Computed values

With r2SCAN meta-GGA, we obtain for the 121Sb Mössbauer spectrum of Na4InSbO6 [C2] a δIS (Sb, rel. to InSb) of 7.52 mm/s, a Mössbauer quadrupole coupling of antimony of 0.91 mm/s, an electric field gradient (EFG) Vzz at antimony nuclei of -2.08 ×10²¹ V/m² and an EFG asymmetry (Sb) of 0.66.

With r2SCAN meta-GGA, we obtain for the 121Sb Mössbauer spectrum of Ta5Ga2Sb [Fmmm] a δIS (Sb, rel. to InSb) of 3.00 mm/s, a Mössbauer quadrupole coupling of antimony of -5.59 mm/s, an electric field gradient (EFG) Vzz at antimony nuclei of 12.7 ×10²¹ V/m² and an EFG asymmetry (Sb) of 0.44.